{"compound": "HfO2", "space_group": "P42/nmc", "system": "+1.5% biaxial strain in the (001) plane, other dimensions held", "method": "PBE", "mean distance to the nearest neighbour [Å]": 2.076, "shortest distance from O to its first shell of neighbours [Å]": 2.076, "longest distance from O to its first shell of neighbours [Å]": 2.076}